Relaxed structures from a DFT study of the ligand transfer F* + Sn(acac)2 → acac* + SnF(acac), which hands acac to a top Sc atom (originally bonded to 5 F) on ScF3(100) at its fivefold site

They can include metastable forms and reference structures, such as a clean host or a free molecule. Learned potentials proposed many of the starting structures, and made any amorphous part.

A slab (C10F90H14O4Sc30Sn), relaxed in r2SCAN+rVV10 with the first 35 atoms held:
149
Lattice="12.7155 0 0 0 12.7155 0 0 0 30" pbc="T T F"
F 8.837 1.39 6.002
F 1.21 3.934 6.002
F 6.298 6.477 6
F 11.379 9.02 6.001
F 3.749 11.561 6.002
Sc 8.912 1.263 7.825
Sc 1.282 3.806 7.824
Sc 6.368 6.349 7.822
Sc 11.455 8.892 7.823
Sc 3.825 11.435 7.824
F 10.866 0.598 7.906
F 0.639 1.844 7.917
F 3.237 3.141 7.907
F 5.725 4.387 7.915
F 8.323 5.684 7.906
F 10.812 6.931 7.918
F 0.694 8.227 7.902
F 3.183 9.474 7.919
F 5.78 10.771 7.904
F 8.268 12.017 7.918
F 4.487 0.663 8.087
F 6.963 1.904 8.101
F 9.573 3.205 8.089
F 12.049 4.447 8.099
F 1.943 5.748 8.091
F 4.419 6.989 8.096
F 7.029 8.292 8.088
F 9.506 9.533 8.1
F 12.117 10.835 8.087
F 1.877 12.076 8.102
Sc 0.005 0.001 8.293
Sc 5.091 2.544 8.293
Sc 10.177 5.087 8.293
Sc 2.548 7.63 8.292
Sc 7.634 10.173 8.293
F 8.968 1.198 10.019
F 1.351 3.687 9.965
F 6.42 6.24 10.019
F 11.533 8.799 9.96
F 3.903 11.294 9.962
F 12.647 0.144 10.206
F 5.026 2.692 10.205
F 10.072 5.208 10.204
F 2.473 7.774 10.207
F 7.525 10.303 10.2
F 4.395 0.649 11.931
Sc 1.275 3.81 11.912
F 12.056 4.378 11.931
Sc 11.449 8.901 11.909
Sc 3.825 11.432 11.909
F 1.89 12.009 11.945
Sc 8.911 1.261 12.01
F 1.84 5.747 11.997
Sc 6.36 6.344 12.008
F 4.413 6.922 12.025
F 6.939 8.284 12.013
F 9.516 9.471 11.956
F 12.027 10.831 12.014
F 6.965 1.842 12.059
F 9.491 3.208 12.096
F 10.885 6.98 12.129
F 10.85 0.693 12.215
F 0.718 1.889 12.216
F 3.189 3.244 12.182
F 5.784 4.409 12.239
Sc 10.186 5.087 12.245
F 0.65 8.335 12.192
F 3.247 9.518 12.21
Sc 7.635 10.16 12.247
F 5.736 10.862 12.237
F 8.336 12.045 12.156
Sc 5.083 2.527 12.251
F 8.298 5.774 12.252
Sc 2.544 7.625 12.261
Sc 0.017 12.709 12.259
F 8.859 1.3 14.044
F 1.168 3.974 13.986
F 6.276 6.478 14.038
F 11.342 8.994 13.991
F 3.707 11.617 13.975
F 4.95 2.306 14.203
F 10.461 5.105 14.2
F 2.515 7.554 14.223
F 7.758 10.054 14.195
F 0.151 12.539 14.212
Sc 1.252 3.824 15.893
F 5.718 4.4 15.915
F 8.294 5.714 15.894
Sc 11.442 8.916 15.902
Sc 3.811 11.443 15.879
F 10.829 0.613 15.999
F 0.667 1.936 16.037
F 9.582 3.182 16.021
Sc 6.366 6.32 16.046
F 5.681 10.806 16.044
F 8.302 12.056 16.048
Sc 8.912 1.255 16.06
F 6.979 1.845 16.097
F 7.001 8.23 16.144
F 0.595 8.3 16.143
F 3.103 3.179 16.224
F 4.444 6.938 16.156
F 3.223 9.566 16.177
Sc 0.02 0.001 16.323
Sc 5.068 2.514 16.279
Sc 10.19 5.093 16.251
F 1.862 5.672 16.255
F 10.877 7.034 16.254
Sc 2.541 7.615 16.342
F 9.599 9.497 16.343
Sc 7.63 10.153 16.294
F 12.067 10.752 16.321
F 1.96 12.015 16.3
F 4.406 0.556 16.371
F 12.136 4.414 16.427
H 10.16 11.785 17.82
H 5.193 8.437 17.882
F 5.237 2.698 18.148
F 9.769 5.083 18.12
O 6.398 6.12 18.147
F 7.489 10.261 18.147
F 12.708 0.198 18.163
O 9.015 1.375 18.156
F 2.486 7.654 18.192
Sn 7.727 3.769 18.635
C 5.397 8.152 18.912
C 9.939 12.008 18.862
C 5.654 6.689 19.043
C 9.692 0.749 19.063
H 9.019 11.469 19.106
H 6.311 8.682 19.198
H 4.575 8.472 19.546
H 10.752 11.65 19.489
C 5.109 6.018 20.135
C 10.165 1.345 20.229
O 9.056 3.459 20.277
O 6.5 4.097 20.345
C 9.903 2.627 20.727
C 5.466 4.769 20.657
H 4.338 6.554 20.67
H 10.83 0.735 20.823
H 4.172 3.252 21.333
H 11.247 3.969 21.659
C 4.626 4.16 21.738
C 10.649 3.099 21.94
H 3.84 4.826 22.087
H 11.3 2.336 22.359
H 5.262 3.856 22.57
H 9.933 3.435 22.693

A slab (C10F90H14O4Sc30Sn), relaxed in r2SCAN+rVV10 with the first 35 atoms held:
149
Lattice="12.7155 0 0 0 12.7155 0 0 0 30" pbc="T T F"
F 8.837 1.39 6.002
F 1.21 3.934 6.002
F 6.298 6.477 6
F 11.379 9.02 6.001
F 3.749 11.561 6.002
Sc 8.912 1.263 7.825
Sc 1.282 3.806 7.824
Sc 6.368 6.349 7.822
Sc 11.455 8.892 7.823
Sc 3.825 11.435 7.824
F 10.866 0.598 7.906
F 0.639 1.844 7.917
F 3.237 3.141 7.907
F 5.725 4.387 7.915
F 8.323 5.684 7.906
F 10.812 6.931 7.918
F 0.694 8.227 7.902
F 3.183 9.474 7.919
F 5.78 10.771 7.904
F 8.268 12.017 7.918
F 4.487 0.663 8.087
F 6.963 1.904 8.101
F 9.573 3.205 8.089
F 12.049 4.447 8.099
F 1.943 5.748 8.091
F 4.419 6.989 8.096
F 7.029 8.292 8.088
F 9.506 9.533 8.1
F 12.117 10.835 8.087
F 1.877 12.076 8.102
Sc 0.005 0.001 8.293
Sc 5.091 2.544 8.293
Sc 10.177 5.087 8.293
Sc 2.548 7.63 8.292
Sc 7.634 10.173 8.293
F 8.946 1.178 10.022
F 1.337 3.68 9.965
F 6.412 6.231 10.032
F 11.541 8.772 9.961
F 3.91 11.285 9.958
F 12.646 0.165 10.203
F 5.054 2.71 10.199
F 10.098 5.232 10.207
F 2.472 7.78 10.209
F 7.503 10.338 10.196
F 4.415 0.645 11.906
Sc 1.27 3.809 11.914
Sc 11.444 8.897 11.909
F 9.516 9.486 11.896
Sc 3.822 11.429 11.901
F 1.891 12.023 11.92
Sc 8.915 1.264 12.013
F 9.491 3.207 12.027
F 12.063 4.389 11.957
F 1.848 5.743 11.984
Sc 6.359 6.345 12.026
F 4.414 6.929 12.035
F 6.938 8.282 11.992
F 12.045 10.824 11.978
F 6.964 1.845 12.101
F 3.188 3.226 12.134
F 10.844 0.673 12.196
F 0.704 1.892 12.238
Sc 5.081 2.528 12.218
F 10.868 6.985 12.193
F 0.641 8.319 12.215
F 3.232 9.523 12.223
Sc 7.634 10.159 12.23
F 8.316 12.055 12.207
F 5.773 4.407 12.257
Sc 10.181 5.081 12.265
F 8.291 5.766 12.256
Sc 2.541 7.621 12.27
F 5.727 10.852 12.262
Sc 0.014 12.705 12.252
F 3.652 11.675 13.949
F 1.25 3.978 13.993
F 11.312 9.072 13.982
F 8.931 1.387 14.05
F 6.27 6.466 14.065
F 4.87 2.338 14.184
F 10.423 4.973 14.211
F 2.537 7.523 14.23
F 7.808 9.955 14.162
F 0.101 12.525 14.209
F 8.302 5.721 15.841
F 5.688 10.847 15.837
Sc 3.797 11.433 15.841
Sc 1.252 3.827 15.903
Sc 11.43 8.92 15.888
F 8.327 12.046 15.852
F 0.699 1.924 15.993
F 6.947 1.866 15.963
F 10.819 0.661 16.093
Sc 8.886 1.248 16.061
F 5.716 4.384 16.057
Sc 6.383 6.336 16.093
F 0.591 8.313 16.106
F 3.24 9.56 16.122
Sc 5.045 2.491 16.19
F 9.499 3.154 16.245
F 4.454 6.93 16.242
F 10.861 7.038 16.156
F 6.953 8.27 16.189
Sc 7.605 10.183 16.227
Sc 0.015 0.005 16.319
F 3.117 3.178 16.309
Sc 10.163 5.076 16.309
F 1.868 5.669 16.292
F 12.034 10.766 16.343
F 1.945 11.998 16.26
F 4.387 0.559 16.351
F 12.134 4.381 16.38
Sc 2.551 7.617 16.361
F 9.573 9.491 16.375
H 9.901 11.644 17.652
H 8.821 7.588 18.032
F 7.342 10.547 18.04
F 5.437 2.489 18.123
O 6.707 6.173 18.11
F 0.09 0.226 18.157
O 8.567 1.072 18.167
F 9.959 5.234 18.15
F 2.454 7.752 18.196
C 9.908 11.886 18.71
Sn 7.193 3.409 18.947
H 10.891 12.312 18.94
C 8.868 0.186 19.047
C 8.301 7.73 18.977
H 7.824 8.715 18.962
C 7.263 6.672 19.153
H 9.775 10.975 19.29
H 9.02 7.703 19.794
O 5.58 4.395 20.045
C 8.331 0.126 20.341
C 6.891 6.319 20.454
O 6.935 2.064 20.56
C 5.919 5.363 20.798
H 8.653 11.986 20.917
C 7.432 0.966 20.99
H 7.293 6.933 21.249
H 4.169 5.671 21.93
C 5.221 5.444 22.12
H 5.869 0.505 22.344
C 6.958 0.59 22.364
H 5.255 4.471 22.612
H 7.388 12.373 22.719
H 5.635 6.216 22.765
H 7.201 1.396 23.059

A slab (C10F90H14O4Sc30Sn), relaxed in r2SCAN+rVV10 with the first 35 atoms held:
149
Lattice="12.7155 0 0 0 12.7155 0 0 0 30" pbc="T T F"
F 8.837 1.39 6.002
F 1.21 3.934 6.002
F 6.298 6.477 6
F 11.379 9.02 6.001
F 3.749 11.561 6.002
Sc 8.912 1.263 7.825
Sc 1.282 3.806 7.824
Sc 6.368 6.349 7.822
Sc 11.455 8.892 7.823
Sc 3.825 11.435 7.824
F 10.866 0.598 7.906
F 0.639 1.844 7.917
F 3.237 3.141 7.907
F 5.725 4.387 7.915
F 8.323 5.684 7.906
F 10.812 6.931 7.918
F 0.694 8.227 7.902
F 3.183 9.474 7.919
F 5.78 10.771 7.904
F 8.268 12.017 7.918
F 4.487 0.663 8.087
F 6.963 1.904 8.101
F 9.573 3.205 8.089
F 12.049 4.447 8.099
F 1.943 5.748 8.091
F 4.419 6.989 8.096
F 7.029 8.292 8.088
F 9.506 9.533 8.1
F 12.117 10.835 8.087
F 1.877 12.076 8.102
Sc 0.005 0.001 8.293
Sc 5.091 2.544 8.293
Sc 10.177 5.087 8.293
Sc 2.548 7.63 8.292
Sc 7.634 10.173 8.293
F 8.937 1.209 10.028
F 1.306 3.697 9.965
F 6.454 6.232 9.963
F 11.581 8.794 9.957
F 3.891 11.34 10.029
F 12.676 0.112 10.208
F 5.064 2.678 10.2
F 10.076 5.179 10.211
F 2.414 7.78 10.202
F 7.515 10.307 10.201
Sc 1.265 3.804 11.915
Sc 6.353 6.359 11.908
F 4.42 6.937 11.898
Sc 11.452 8.899 11.902
F 9.527 9.493 11.855
F 4.432 0.659 12.035
Sc 8.919 1.265 12.02
F 12.053 4.395 12.037
F 1.839 5.734 11.982
F 6.962 8.273 12.008
F 12.059 10.815 12.042
Sc 3.835 11.428 12.026
F 1.9 12.031 12.036
F 10.846 0.678 12.148
F 6.976 1.875 12.132
F 3.189 3.234 12.097
F 9.49 3.213 12.116
F 10.865 6.983 12.092
F 0.696 1.892 12.191
Sc 5.085 2.544 12.22
F 5.778 4.442 12.173
F 8.262 5.777 12.245
Sc 2.542 7.615 12.246
F 3.23 9.5 12.224
F 8.319 12.057 12.185
Sc 10.168 5.098 12.267
F 0.639 8.302 12.287
Sc 7.657 10.162 12.254
F 5.759 10.826 12.259
Sc 0.019 12.706 12.271
F 1.269 3.878 14.003
F 6.164 6.499 13.98
F 11.183 8.995 13.957
F 8.956 1.279 14.063
F 3.762 11.561 14.054
F 4.928 2.616 14.19
F 10.304 5.197 14.223
F 2.698 7.353 14.184
F 7.885 9.964 14.196
F 0.028 12.641 14.232
F 0.576 8.226 15.812
F 5.786 10.802 15.803
F 6.981 1.931 15.932
Sc 1.25 3.805 15.918
Sc 6.31 6.407 15.884
Sc 11.422 8.907 15.855
F 9.551 3.217 16.001
F 3.193 9.489 15.96
Sc 8.923 1.304 16.076
F 8.186 5.768 16.063
Sc 3.867 11.397 16.081
F 8.29 12.114 16.132
F 10.816 0.622 16.178
F 4.488 0.654 16.213
F 0.645 1.943 16.218
Sc 5.082 2.574 16.196
F 5.696 4.524 16.185
F 1.907 5.636 16.25
F 12.108 10.713 16.25
F 1.967 12.062 16.179
F 3.128 3.191 16.329
F 12.123 4.441 16.312
Sc 10.143 5.124 16.329
F 10.839 7.059 16.286
Sc 2.494 7.621 16.263
F 6.962 8.224 16.273
Sc 7.649 10.194 16.294
F 4.472 6.972 16.409
F 9.601 9.517 16.369
Sc 0.043 12.67 16.356
H 11.044 2.546 17.754
F 5.498 2.447 18.12
F 2.114 7.745 18.077
F 7.414 10.289 18.14
O 4.173 11.188 18.072
O 8.691 1.556 18.194
F 9.957 5.066 18.168
H 5.219 8.882 18.166
F 0.062 12.647 18.21
Sn 6.209 0.523 18.828
C 10.879 2.31 18.801
H 11.416 1.377 19.005
C 9.434 2.089 19.099
H 3.75 8.541 19.086
C 4.69 9.098 19.092
C 4.394 10.558 19.166
H 11.293 3.101 19.42
O 4.246 0.73 19.809
H 5.291 8.777 19.941
C 9.001 2.432 20.388
C 4.297 11.165 20.422
O 6.774 1.556 20.59
C 3.998 12.523 20.648
C 7.788 2.201 21.032
H 9.737 2.955 20.98
H 4.31 10.503 21.277
H 2.346 0.554 21.717
C 3.367 0.231 21.936
H 3.899 1.094 22.338
C 7.6 2.734 22.422
H 6.739 3.406 22.422
H 3.328 12.142 22.668
H 8.473 3.263 22.794
H 7.357 1.907 23.092

A slab (C5F89H7O2Sc30), relaxed in r2SCAN+rVV10 with the first 35 atoms held:
133
Lattice="12.7155 0 0 0 12.7155 0 0 0 30" pbc="T T F"
F 8.837 1.39 6.002
F 1.21 3.934 6.002
F 6.298 6.477 6
F 11.379 9.02 6.001
F 3.749 11.561 6.002
Sc 8.912 1.263 7.825
Sc 1.282 3.806 7.824
Sc 6.368 6.349 7.822
Sc 11.455 8.892 7.823
Sc 3.825 11.435 7.824
F 10.866 0.598 7.906
F 0.639 1.844 7.917
F 3.237 3.141 7.907
F 5.725 4.387 7.915
F 8.323 5.684 7.906
F 10.812 6.931 7.918
F 0.694 8.227 7.902
F 3.183 9.474 7.919
F 5.78 10.771 7.904
F 8.268 12.017 7.918
F 4.487 0.663 8.087
F 6.963 1.904 8.101
F 9.573 3.205 8.089
F 12.049 4.447 8.099
F 1.943 5.748 8.091
F 4.419 6.989 8.096
F 7.029 8.292 8.088
F 9.506 9.533 8.1
F 12.117 10.835 8.087
F 1.877 12.076 8.102
Sc 0.005 0.001 8.293
Sc 5.091 2.544 8.293
Sc 10.177 5.087 8.293
Sc 2.548 7.63 8.292
Sc 7.634 10.173 8.293
F 8.964 1.139 10.003
F 1.33 3.695 9.972
F 6.418 6.204 9.97
F 11.522 8.779 9.968
F 3.913 11.309 9.971
F 12.638 0.138 10.206
F 5.022 2.699 10.205
F 10.106 5.242 10.206
F 2.474 7.77 10.209
F 7.551 10.351 10.205
Sc 1.278 3.804 11.924
Sc 6.369 6.351 11.919
F 6.99 8.268 11.878
Sc 11.451 8.885 11.918
Sc 3.824 11.439 11.921
F 1.91 12.06 11.929
F 4.451 0.638 11.992
Sc 8.911 1.26 11.99
F 6.977 1.887 12.005
F 9.548 3.189 11.96
F 12.079 4.439 12.008
F 1.905 5.727 12.001
F 4.447 6.975 12.001
F 9.532 9.52 11.986
F 12.086 10.799 12.004
F 10.826 0.616 12.228
F 0.656 1.901 12.21
F 3.179 3.187 12.165
F 5.742 4.458 12.242
F 8.266 5.729 12.217
F 10.826 6.988 12.184
F 0.638 8.267 12.214
F 3.2 9.534 12.209
Sc 7.631 10.152 12.245
F 5.722 10.808 12.239
Sc 5.094 2.54 12.266
Sc 10.177 5.071 12.269
Sc 2.551 7.621 12.268
F 8.281 12.053 12.263
Sc 0.015 12.699 12.262
F 8.859 1.497 13.985
F 1.23 3.946 13.995
F 6.327 6.603 13.989
F 11.355 9.005 13.988
F 3.706 11.606 13.993
F 5.034 2.458 14.219
F 10.259 5.017 14.231
F 2.614 7.512 14.227
F 7.604 9.779 14.191
F 0.22 12.519 14.206
F 8.22 12.012 15.534
F 10.822 0.569 15.809
Sc 1.278 3.813 15.908
Sc 6.376 6.412 15.898
Sc 11.435 8.875 15.896
Sc 3.787 11.474 15.904
Sc 8.895 1.188 15.982
F 0.677 1.924 16.102
F 6.999 1.874 16.111
F 5.748 4.535 16.092
F 8.237 5.759 16.118
F 0.595 8.248 16.099
F 3.193 9.583 16.103
F 9.551 3.103 16.218
F 3.138 3.194 16.193
F 10.833 7.01 16.198
Sc 7.638 10.223 16.216
F 5.663 10.798 16.152
F 4.429 0.59 16.299
F 12.146 4.414 16.323
F 1.91 5.668 16.286
F 4.517 7.001 16.286
F 9.567 9.492 16.261
F 12.076 10.712 16.298
Sc 12.687 12.7 16.313
Sc 5.117 2.56 16.35
Sc 10.165 5.024 16.371
Sc 2.55 7.629 16.361
F 6.99 8.247 16.437
F 1.95 12.042 16.386
O 8.905 0.619 17.906
F 12.441 0.165 18.138
O 7.821 10.728 18.106
F 5.135 2.667 18.186
F 10.064 5.109 18.211
F 2.498 7.77 18.192
C 9.204 0.432 19.122
C 8.232 10.848 19.317
H 11.016 1.406 19.502
H 9.626 2.491 19.471
C 9.97 1.514 19.809
H 8.449 8.786 19.776
C 8.877 11.969 19.822
H 6.896 9.468 20.223
C 7.969 9.67 20.203
H 9.915 1.44 20.893
H 9.171 11.929 20.861
H 8.33 9.822 21.217

A slab (C10F90H14O4Sc30Sn), relaxed in r2SCAN+rVV10 with the first 35 atoms held:
149
Lattice="12.7155 0 0 0 12.7155 0 0 0 30" pbc="T T F"
F 8.837 1.39 6.002
F 1.21 3.934 6.002
F 6.298 6.477 6
F 11.379 9.02 6.001
F 3.749 11.561 6.002
Sc 8.912 1.263 7.825
Sc 1.282 3.806 7.824
Sc 6.368 6.349 7.822
Sc 11.455 8.892 7.823
Sc 3.825 11.435 7.824
F 10.866 0.598 7.906
F 0.639 1.844 7.917
F 3.237 3.141 7.907
F 5.725 4.387 7.915
F 8.323 5.684 7.906
F 10.812 6.931 7.918
F 0.694 8.227 7.902
F 3.183 9.474 7.919
F 5.78 10.771 7.904
F 8.268 12.017 7.918
F 4.487 0.663 8.087
F 6.963 1.904 8.101
F 9.573 3.205 8.089
F 12.049 4.447 8.099
F 1.943 5.748 8.091
F 4.419 6.989 8.096
F 7.029 8.292 8.088
F 9.506 9.533 8.1
F 12.117 10.835 8.087
F 1.877 12.076 8.102
Sc 0.005 0.001 8.293
Sc 5.091 2.544 8.293
Sc 10.177 5.087 8.293
Sc 2.548 7.63 8.292
Sc 7.634 10.173 8.293
F 8.968 1.162 10.031
F 1.344 3.695 9.968
F 6.43 6.211 9.966
F 11.537 8.788 9.966
F 3.918 11.305 9.971
F 12.637 0.139 10.207
F 5.017 2.693 10.207
F 10.077 5.228 10.203
F 2.456 7.774 10.209
F 7.531 10.338 10.201
Sc 1.277 3.806 11.92
Sc 6.362 6.343 11.915
F 6.965 8.27 11.924
Sc 11.454 8.895 11.915
Sc 3.823 11.435 11.921
F 1.904 12.033 11.923
F 4.425 0.641 11.986
Sc 8.911 1.26 12.036
F 6.97 1.867 12.018
F 9.519 3.199 12.042
F 12.068 4.417 11.965
F 1.877 5.737 12.004
F 4.433 6.951 11.967
F 9.521 9.492 11.956
F 12.063 10.814 12.008
F 10.84 0.649 12.249
F 0.686 1.896 12.202
F 3.186 3.215 12.186
F 5.763 4.442 12.229
F 8.271 5.758 12.229
F 10.854 6.988 12.154
F 0.645 8.296 12.239
F 3.224 9.523 12.21
Sc 7.633 10.154 12.23
F 5.729 10.825 12.244
F 8.306 12.037 12.235
Sc 5.092 2.532 12.268
Sc 10.18 5.081 12.252
Sc 2.551 7.621 12.269
Sc 0.02 12.705 12.267
F 8.816 1.381 14.042
F 1.184 3.954 13.987
F 6.26 6.562 13.977
F 11.315 9.03 13.983
F 3.708 11.598 13.993
F 5.053 2.419 14.221
F 10.313 5.078 14.206
F 2.64 7.502 14.229
F 7.661 9.884 14.195
F 0.25 12.529 14.207
F 10.849 0.565 15.799
Sc 1.279 3.813 15.899
Sc 6.348 6.358 15.882
Sc 11.44 8.9 15.889
Sc 3.795 11.459 15.904
F 8.269 12 15.912
Sc 8.937 1.22 16.101
F 0.671 1.935 16.134
F 3.137 3.172 16.119
F 9.572 3.163 16.141
F 5.736 4.49 16.067
F 8.227 5.744 16.063
F 0.597 8.254 16.056
F 3.21 9.567 16.119
F 5.676 10.774 16.119
F 7.015 1.896 16.175
F 10.838 7.036 16.154
Sc 7.631 10.155 16.224
F 4.441 0.566 16.316
F 12.148 4.431 16.331
Sc 10.176 5.067 16.309
F 1.916 5.661 16.289
F 4.507 6.972 16.33
F 6.983 8.203 16.316
F 9.567 9.492 16.308
F 12.087 10.724 16.293
Sc 12.699 12.707 16.32
Sc 5.117 2.524 16.35
Sc 2.546 7.623 16.364
F 1.962 12.034 16.371
O 9.142 1.068 18.051
F 12.518 0.111 18.161
F 5.01 2.739 18.182
F 10.06 5.228 18.155
F 2.428 7.777 18.192
F 7.521 10.22 18.172
H 10.58 3.228 18.899
O 6.71 0.02 19.092
C 9.136 1.695 19.178
H 11.24 1.674 19.407
C 10.413 2.372 19.556
H 9.124 6.465 19.685
C 6.856 0.982 19.903
H 10.94 12.004 19.882
C 8.028 1.763 20.005
Sn 6.544 10.596 20.044
H 4.905 1.676 20.271
O 7.476 8.623 20.432
H 10.398 2.729 20.584
C 8.707 8.343 20.597
C 9.047 6.89 20.69
C 9.733 9.298 20.689
O 8.405 11.274 20.737
H 10.747 8.933 20.784
C 9.545 10.675 20.76
C 5.732 1.274 20.859
H 8.099 2.429 20.854
C 10.724 11.587 20.872
H 8.247 6.362 21.209
H 10 6.72 21.188
H 11.616 11.07 21.22
H 5.379 0.351 21.328
H 10.485 12.422 21.53
H 6.003 1.994 21.628

A slab (C10F90H14O4Sc30Sn), relaxed in r2SCAN+rVV10 with the first 35 atoms held:
149
Lattice="12.7155 0 0 0 12.7155 0 0 0 30" pbc="T T F"
F 8.837 1.39 6.002
F 1.21 3.934 6.002
F 6.298 6.477 6
F 11.379 9.02 6.001
F 3.749 11.561 6.002
Sc 8.912 1.263 7.825
Sc 1.282 3.806 7.824
Sc 6.368 6.349 7.822
Sc 11.455 8.892 7.823
Sc 3.825 11.435 7.824
F 10.866 0.598 7.906
F 0.639 1.844 7.917
F 3.237 3.141 7.907
F 5.725 4.387 7.915
F 8.323 5.684 7.906
F 10.812 6.931 7.918
F 0.694 8.227 7.902
F 3.183 9.474 7.919
F 5.78 10.771 7.904
F 8.268 12.017 7.918
F 4.487 0.663 8.087
F 6.963 1.904 8.101
F 9.573 3.205 8.089
F 12.049 4.447 8.099
F 1.943 5.748 8.091
F 4.419 6.989 8.096
F 7.029 8.292 8.088
F 9.506 9.533 8.1
F 12.117 10.835 8.087
F 1.877 12.076 8.102
Sc 0.005 0.001 8.293
Sc 5.091 2.544 8.293
Sc 10.177 5.087 8.293
Sc 2.548 7.63 8.292
Sc 7.634 10.173 8.293
F 8.945 1.177 10.034
F 1.309 3.711 9.965
F 6.404 6.228 9.971
F 11.528 8.798 9.966
F 3.895 11.315 9.965
F 12.65 0.132 10.205
F 5.061 2.675 10.207
F 10.119 5.204 10.208
F 2.485 7.758 10.212
F 7.554 10.316 10.206
Sc 1.272 3.813 11.915
Sc 6.358 6.349 11.922
Sc 11.446 8.896 11.917
Sc 3.821 11.437 11.913
F 4.385 0.658 11.987
Sc 8.904 1.263 12.03
F 12.053 4.381 12.049
F 1.831 5.754 12.012
F 4.419 6.916 12.037
F 6.916 8.285 11.956
F 9.51 9.463 11.982
F 12.025 10.831 12.028
F 1.884 12.004 11.967
F 6.956 1.836 12.102
F 9.473 3.213 12.051
F 3.195 3.257 12.106
F 10.845 0.691 12.2
F 0.717 1.889 12.183
F 5.792 4.432 12.215
F 8.281 5.796 12.171
F 10.887 6.974 12.153
F 0.655 8.337 12.202
F 3.253 9.514 12.199
F 5.736 10.868 12.214
F 8.332 12.039 12.234
Sc 5.08 2.539 12.264
Sc 10.169 5.084 12.268
Sc 2.542 7.626 12.276
Sc 7.629 10.157 12.263
Sc 0.009 12.713 12.256
F 1.28 3.913 13.986
F 6.337 6.494 13.999
F 11.36 8.994 13.984
F 3.718 11.581 13.974
F 8.91 1.37 14.062
F 4.943 2.484 14.217
F 10.204 5.091 14.228
F 2.576 7.525 14.241
F 7.653 9.915 14.209
F 0.129 12.629 14.219
Sc 1.273 3.826 15.899
Sc 6.354 6.367 15.912
Sc 11.436 8.905 15.896
Sc 3.813 11.443 15.881
F 8.281 12.041 15.908
F 6.967 1.91 16.027
F 10.819 0.633 16.119
Sc 8.879 1.25 16.092
F 10.825 7.037 16.144
F 3.185 9.572 16.127
F 5.669 10.778 16.08
F 0.667 1.949 16.173
F 3.117 3.191 16.221
F 9.549 3.164 16.176
F 12.134 4.433 16.212
F 5.721 4.496 16.158
F 8.209 5.719 16.236
F 0.585 8.259 16.153
F 12.107 10.752 16.205
Sc 0.018 0 16.319
F 4.436 0.565 16.273
Sc 5.07 2.53 16.34
F 1.896 5.669 16.303
F 4.495 6.971 16.276
F 6.981 8.196 16.345
F 9.582 9.488 16.288
Sc 7.632 10.172 16.327
F 1.969 12.055 16.282
Sc 10.179 5.079 16.352
Sc 2.538 7.629 16.381
H 7.638 3.489 17.816
O 8.649 1.098 18.154
F 5.072 2.566 18.186
F 10.284 5.17 18.198
F 2.507 7.754 18.215
F 7.555 10.38 18.162
F 12.71 12.712 18.192
C 7.875 3.244 18.85
C 8 1.773 19.053
H 8.853 3.687 19.065
Sn 10.249 11.952 19.079
H 7.127 3.679 19.507
O 10.734 1.153 19.901
H 11.843 3.448 20.043
C 7.444 1.209 20.193
O 8.66 11.895 20.51
H 6.729 1.832 20.711
O 11.478 11.228 20.702
C 11.614 1.46 20.772
C 7.686 12.665 20.768
C 11.767 2.933 21.002
C 12.283 11.879 21.446
C 12.386 0.557 21.507
H 10.858 3.307 21.48
H 6.288 11.254 21.469
H 12.622 3.172 21.631
H 1.043 10.375 21.666
C 6.76 12.167 21.837
H 5.99 0.174 22.097
H 0.395 0.971 22.193
C 0.452 11.031 22.31
H 7.334 11.892 22.723
H 12.545 10.385 22.932
H 1.114 11.62 22.939
